First-principles data

Calculations on S substituting for N (site 8 of 8) in GeSn2N4 (space group Pm) (1 in 16) with LDA yield a calculated energy of the lowest unoccupied state relative to the highest occupied state of 0.000 eV.
Calculations on Br substituting for S (BrS) (site 5 of 7) in Mo4S7Se (space group #156) (3.57% Br) with HSEsol yield a calculated energy of the lowest unoccupied state relative to the highest occupied state of 0.000 eV, a total spin moment per cell of 1 Bohr magnetons and a largest local spin magnetic moment μ_spin of 0.314 Bohr magnetons.